DFT results

- bare AlSb(110) surface, reaction Si2H6(g) → SiH3* + SiH3* (dissociative adsorption; SiH3 goes to the Sb atom and SiH3 to the Al atom) at two bonded surface atoms (bare Al and bare Sb), 1.61 nm² surface cell: rev-vdW-DF2//r2SCAN+rVV10 (remark: r2SCAN+rVV10 missed its lab check on barriers) forward reaction barrier from the adsorbed state 1.38 eV, apparent activation energy (TS relative to the separated reactants) 0.78 eV, reverse barrier 1.56 eV, ΔE‡_overall, largest rise from any state to a subsequent one 1.38 eV
- sphalerite ZnSe, Sn substituting for Zn, net spin moment: 0 μB for charge +2, 1 μB for charge +1: r2SCAN + one-dimensional multiphonon theory with HSE06 coupling (remark: other routes probably dominate; such values missed their lab check badly, and real capture can be far faster) σ_p(T = 300 K) for direct multiphonon capture of a hole at a defect of charge +1 1.4e-20 cm²
- V2N (space group P-31m), Au on N's site, the lowest of the inequivalent sites: RPBE on r2SCAN geometries (remark: not checked against measurements) dissolution energy of Au with bulk Au and N₂ as reference states 7.26 eV
- Si(110) slab with H atoms on the remaining surface sites, band of the symmetric B-Cl stretch of Cl bonded to B (mixed with the Si-B stretch of B bonded to two Cl and Si; the higher in wavenumber of 2 such; one mode per cell) at the reacting site after the step BCl3(g) → BCl2* + Cl* (at two bonded surface atoms (bare Si and bare Si)), cell area 1.3 nm²: r2SCAN+rVV10 (remark: the product may have lower forms) harmonic wavenumber 839 cm⁻¹, ν̃_harm with H replaced by ²H 839 cm⁻¹
- wurtzite AlN(0001) capacitor with short-circuited Pt(111) electrodes, 8 cation planes thick, fcc Pt strained to fit the film, single domain, with 1/3 O added for each outermost cation at its top interface: r2SCAN+rVV10 (remark: not checked against measurements; an electrode reconstructed; an interface reacted; such voltages were far off in lab checks, mostly with the wrong sign) internal bias voltage at zero displacement field (top minus bottom electron barrier height) -0.74 V
- alpha-quartz SiO2 (space group P3221), Hf on Si's site next to interstitial Cu, charge +2, spin 1/2, about C1 symmetry, nucleus: Cu with 4 O at 1.89 to 2.24 Å, part of the defect and with the most spin: HSE Voronoi spin population of the atom 0.776 electrons, integrated s spin density inside the atomic PAW sphere 0.019 electrons, integrated d spin density inside the atomic PAW sphere 0.759 electrons
- amorphous In-Zn-O with In:Zn = 5:1, In atom (bonded to 6 O; 3.18 Å from the defect) at an O vacancy (charge +2; the missing O was bonded to 3 In; nearest metals In at 2.3 Å, In at 2.5 Å, In at 2.8 Å, In at 3.2 Å and In at 3.2 Å): r²SCAN (remark: not checked against measurements; a learned potential made the glass; without the cell's charged background, about 0.2 eV higher per unit of positive charge; with the core hole its sign may differ) initial-state In 1s core-level binding energy shift relative to the In average in the defect-free film -0.29 eV, initial-state ΔBE(In 1s) vs. the same atom without the defect 0.01 eV
- Ti(HCl)Cp(NH)Cl2 adsorbed on N/Ti-terminated TiN(100): RPBE//rev-vdW-DF2 (remark: the same calculation in rev-vdW-DF2 missed its lab check; a bond is so stretched that an adsorbate may be little more than its pieces; some starts fell apart, so it may be short-lived) formation energy referenced to solid Ti and gas-phase CH₄, HCl, NH₃ and H₂ 2.80 eV
- beta-Si3N4 (space group P63/m), Al on Si's site next to interstitial H, net spin 0 μB at charge 0 and 1 μB at charge -1, in a metastable form at charge 0: r²SCAN (remark: a lower electronic state was found; one charge is never the lowest (negative U); one vibration describes it poorly; from an extrapolated curve; such values missed their lab check) Huang–Rhys S of the final charge state -1 after a vertical transition at the geometry of charge state 0 39
- bare m-ZrO₂(1̄11) surface, ordered monolayer of the thiol C11H25NS (R-SH → RS* + H*, R = 11-aminoundecyl, H* on a surface anion), molecular coverage 4.51 nm⁻², 2 per periodic cell: optB88-vdW on rev-vdW-DF2 geometries (remark: not checked against measurements; protons moved, so the layer isn't quite the equation's product) ΔE_rxn per molecule (vs uncoated surface + gas, negative if favourable) -2.52 eV
- HCl attack on a SnF₃-OSn(OH)₃ cluster representing SnO₂ with Sn–O bond rupture in aqueous medium, 1 M pre-complexed etchant, +3 explicit H2O, new metal-ligand bond forms first: r2SCAN-D4/SMD//B3LYP-D4 (remark: this method missed its lab check; the metal has fewer neighbors than in many solids, so may react far more easily than its film; the metal may hold too few waters; ωB97M-V's barriers on metals are below measured ones; forms with a further bridge, which can be much lower, were left out) overall free-energy barrier ΔG‡ (25 °C, largest climb from the reactants or any earlier minimum) 67.9 kJ mol⁻¹, log10 of the reaction rate per bond in 1/s from the Eyring equation at 25 °C with the preassociated etchant complex at 1 M 0.9
- AlI3 adsorbed on Al/Sc-terminated Al3Sc(111) precovered with 2.5 Me-amd per nm², 2.03 nm² cell, Me-amd: N,N'-dimethylacetamidinate: rev-vdW-DF2 (remark: an adsorbed state may be short-lived; it may split as it lands) Bader charge on the adsorbate (net) -1.24 e, change in work function due to adsorption 0.34 eV, highest harmonic wavenumber of the adsorbate 289 cm⁻¹
- ZrO₂ (polar orthorhombic Pca2₁) doped with Zn on 3.12% of the cation sublattice and charge-balanced by vacancies on 1.56% of O sites, Zr₃₁ZnO₆₃ SQS supercell, one configuration, matched to the polar phase's (001) plane at -2% biaxial strain, own lowest-energy orientation: r2SCAN+rVV10 (remark: not checked against measurements) relative energy (polar Pca2_1 film = 0) -24.0 meV per formula unit
- NiSi₂ (space group Fm3̄m, no. 225), Os diffusion via vacancies, Ni-site substitutional–vacancy pair, vacancy also on the Ni site: optB86b-vdW on r2SCAN geometries (remark: not checked against measurements) solute–vacancy binding energy (positive = attractive) 0.02 eV
- pristine hexagonal La₂O₃(0001), O atom (bonded to C; O-C 1.15 Å) of intact adsorbed Mo(CO)6, adsorbed at a surface density of 0.83 × 10¹⁴ per cm²: r2SCAN on r2SCAN+rVV10 geometries (remark: a bond of the surface opens) ground-state Bader charge of O -1.15 e
- Si-N bond scission by aqueous H₃PO₄ in SiF₃-N(SiH₃)₂ (a model cluster for Si3N4), 4 additional explicit water molecules, 1 M etchant, associative mechanism: ωB97M-V/SMD//B3LYP-D4 (remark: this method missed its lab check) Gibbs energy change ΔG for forming the prereaction complex from the separated reactants at 25 °C 23.0 kJ mol⁻¹, Gibbs energy of activation Δ‡G for TS1 measured from the isolated reactants (formation of the Si-O bond, 25 °C) 24.9 kJ mol⁻¹, relative Gibbs energy of intermediate 1 (adduct, 25 °C, separated reactants = 0) 1.9 kJ mol⁻¹, ΔG of TS2 vs. separated reactants (H transfer, 25 °C) 35.3 kJ mol⁻¹, ΔG of the second intermediate vs. separated reactants (adduct, 25 °C) 17.9 kJ mol⁻¹, Gibbs free energy of TS3 (Si-N bond cleavage) relative to the separated reactants at 25 °C 22.5 kJ mol⁻¹
- the reaction Ru(cymene)(tmm)* → Ru(cyclo[C(C(CH3)2)CHCHC(CH3)CHCH])(tmm)* + H* on Ru(0001) precovered with 7.5 CO per nm², 1.59 nm² cell, cymene: p-cymene, tmm: trimethylenemethane: rev-vdW-DF2 (remark: this method missed its lab check on clean surfaces' barriers; the barrier may be far too high, as the path may not begin at the reactant's lowest pose; any barrier to entering the layer is left out) E_a,app (from the gas-phase reactant) -0.98 eV
- 4H-SiC (space group P6₃mc, no. 186), C–O complex (Cᵢ–Oᵢ), net spin moment: 1 μB for charge +1, 0 μB for charge 0: HSE (remark: such energies were too low in their lab check) classical (Franck-Condon) emission energy for radiative electron capture at charge +1 0.53 eV, vertical photoionization energy for electron emission from charge state 0 2.01 eV, classical (Franck-Condon) emission energy for radiative hole capture at charge 0 1.13 eV, E_abs for hole photoemission to the valence band from q = +1 (vertical) 2.61 eV
- adsorbate-free W(110), C atom (in C6H14N; bonded to H, N and 2 C; one of 2 alike) of the adsorbed product of the step SiH3(NiPr2) → SiH3* + NiPr2*, adsorbed at a surface density of 0.88 × 10¹⁴ per cm²: r2SCAN ΔSCF on r2SCAN+rVV10 geometries (remark: its lab check passed, but had no case like this; the product may have lower forms) C 1s core-level binding energy (CLBE, Fermi-level reference, aligned to one measured peak) 285.55 eV
- Mo(110) with half a monolayer of O adsorbed at three-fold hollows in a (2×1) pattern, surface Mo atom (bonded to O and 10 Mo, and to N of the adsorbate; 0.9 Å below the adsorbate-free surface's top heavy atom; one of 2 alike) beside reacted Hf(NEtMe)4 (split into C9H24HfN3 (on Mo and O) and C3H8N (on Mo)), adsorbed at a surface density of 0.55 × 10¹⁴ per cm²: r2SCAN on r2SCAN+rVV10 geometries (remark: other products may be lower) ground-state Bader charge of Mo 0.45 e, Bader charge on Mo in the core-hole state, including the charge of the hole 0.01 e, CLS_max − CLS_min for Mo 3d5/2 over like atoms (initial state) 0.09 eV
- V_OH defect (one H inside an O vacancy) in a-In-Hf-Zn-O with In:Hf:Zn = 3:1:2, site-averaged, Fermi level at the conduction band minimum (n-type limit), ½O₂ and ½H₂ references: HSE (remark: a learned potential made the glass; not checked against measurements) E_form, charge state +1 3.50 eV
- alpha-Al2O3 (space group R-3c), Ge on Al's site next to La on Al's site, charge +1, atom: Ge with 6 O at 1.88 to 1.93 Å, part of the defect: HSE06 ΔSCF on r2SCAN geometries (remark: such values missed their lab check) Ge 2p XPS chemical shift vs. Ge on the Al site (q = +1) -0.30 eV
- As on Si's site with added H near the interface of SiO2 on Si0.75Ge0.25(001) strained to Si, in the Si₀.₇₅Ge₀.₂₅, 3.5 Å away from interface 1: HISS (remark: one site in one model; shallow levels aren't counted; the passivant doesn't stay bonded at the defect; its depth differs with its charge) stable charge state at the VBM of Si₀.₇₅Ge₀.₂₅ 1 e, stable charge state at the CBM of Si₀.₇₅Ge₀.₂₅ 0.00 e
- AlAs (space group F4̄3m, no. 216), substitutional Mn on the Al site at the Al core of the undissociated 60° dislocation, Burgers vector 1/2⟨110⟩, line along ⟨110⟩, glide plane (111), core structure: glide set, with a 5/7 ring and a single period, one defect per 16.1 Å of line: r²SCAN d_min(Mn–X) in bulk, X = any neighboring atom, charge state -1 2.51 angstrom, Lowdin charge of Mn, bulk defect in charge state -1 1.09 e, m_Hirshfeld(Mn) in the bulk, q = -1 4.40 μ_B